{"compound": "ordered Rb0.5K0.5NbO3", "space_group": "P4/mmm", "method": "SevenNet-l3i5 (machine-learned potential)", "heat of formation [eV per atom]": -2.39}